Simulation summary

| Crystal | Symmetry | System | Functional | Density of states within about 0.4 eV of the Fermi level [states/eV per atom] |
|---|---|---|---|---|
| Pt4SSe3Te4 | P3m1 | arsenic at the tellurium position (site 2 of 4), 8.33% As-doped | PBE+D3(BJ) | 0.345 |